Simulation summary

Compound, Case, Method, Remark, Weakening of adsorption relative to the clean surface (positive if weaker) [eV]
atomic B adsorbed on Ru(0001) precovered with 23.9 B per nm², 1.59 nm² cell, r2SCAN+rVV10//rev-vdW-DF2, the same calculation in rev-vdW-DF2 missed its lab check on clean surfaces; the search may have missed a lower arrangement of the layer; the clean surface's cell may differ in width, -0.13
H2_ad on the molybdenum (321) facet already bearing Cp ligands at a surface density of 2.4 nm⁻², simulation cell of 1.67 nm² in the surface plane, RPBE//rev-vdW-DF2, the same calculation in rev-vdW-DF2 missed its lab check on clean surfaces; it may split as it lands; the layer has a lower arrangement that the search missed; the clean surface's cell may differ in width, 0.07
atomic oxygen on the (211) surface of rhodium precovered with 1.7 ethylcyclopentadienyl groups per square nanometer, simulation cell of 1.78 nm² in the surface plane, optB88-vdW//rev-vdW-DF2, the same calculation in rev-vdW-DF2 missed its lab check on clean surfaces; the clean surface's cell may differ in width, -0.19